Task: estimate the AMSET without the carriers' screening of phonons (r²SCAN's bands fitted to HSE06's, with spin-orbit coupling) result for SrGa2N2 in R-3m.
Answer: AMSET-calculated hole mobility μh at 300 K 311 cm²/Vs, peak thermoelectric power factor (PF) for holes calculated with AMSET at 300 K 5.9 μW/(cm K²), thermoelectric power from AMSET for 10¹⁹ holes/cm³ at 300 K 179 uV/K, dimensionless figure of merit at 300 K, optimized over hole concentration, for an assumed phonon thermal conductivity 0.17, AMSET-calculated p-type mobility at 300 K along the axis with the second-highest mobility 90 cm²/Vs and polar optical phonon scattering rate of holes in the pure crystal at 300 K 16.2 per ps

Task: estimate the AMSET without the carriers' screening of phonons (r²SCAN's bands fitted to HSE06's, with spin-orbit coupling) result for wurtz-stannite SnCdLi2S4.
Answer: AMSET-calculated hole mobility μh at 300 K 8 cm²/Vs, thermoelectric power from AMSET for 10¹⁹ holes/cm³ at 300 K 371 uV/K, AMSET-calculated p-type mobility at 300 K along the axis with the second-highest mobility 7 cm²/Vs, polar optical phonon scattering rate of holes in the pure crystal at 300 K 127.0 per ps, POP share of the total hole scattering rate at 300 K (pure crystal) 88 % and hole conductivity σp from AMSET (10¹⁹ holes/cm³, 300 K) 9 S/cm

Q: What does AMSET without the carriers' screening of phonons (r²SCAN's bands fitted to HSE06's, with spin-orbit coupling) give for AgInTeSe in Cc (temperature: 300, bands: hse06, carriers: holes, doping: 19)?
A: The AMSET-calculated hole mobility μh at 300 K is 92 cm²/Vs, the AMSET-calculated p-type mobility at 300 K along the axis with the second-highest mobility is 62 cm²/Vs, the POP share of the total hole scattering rate at 300 K (pure crystal) is 94 %, the polar optical phonon scattering rate of holes in the pure crystal at 300 K is 38.5 per ps, the hole mobility at p = 10¹⁹ cm⁻³ and 300 K (AMSET) is 49 cm²/Vs and the hole conductivity σp from AMSET (10¹⁹ holes/cm³, 300 K) is 78 S/cm.

Task: estimate the AMSET without the carriers' screening of phonons (r²SCAN's bands fitted to HSE06's, with spin-orbit coupling) result for HfTeSe4 in P2/m.
Answer: AMSET-calculated hole mobility μh at 300 K 100 cm²/Vs, peak thermoelectric power factor (PF) for holes calculated with AMSET at 300 K 7.6 μW/(cm K²), thermoelectric power from AMSET for 10¹⁹ holes/cm³ at 300 K 221 uV/K, dimensionless figure of merit at 300 K, optimized over hole concentration, for an assumed phonon thermal conductivity 0.19, AMSET-calculated p-type mobility at 300 K along the axis with the second-highest mobility 37 cm²/Vs and polar optical phonon scattering rate of holes in the pure crystal at 300 K 60.8 per ps